First-principles data

DFT-PBEsol predicts that GaNb2 (I4/mmm) has an electronic DOS in a window of about ±0.2 eV centered on the Fermi energy of 0.969 states/eV per atom, a mean Fermi speed of 2.854 10⁵ m/s, a Voigt–Reuss–Hill shear modulus of 70.18 GPa, a VRH Young's modulus of 185.5 GPa, a stiffness matrix element C11 of 250.1 GPa and a stiffness matrix element C12 of 149.8 GPa. DFT-HSE06 predicts that PtFeHfSi2 (I-4m2) has an electronic DOS in a window of about ±0.2 eV centered on the Fermi energy of 0.269 states/eV per atom.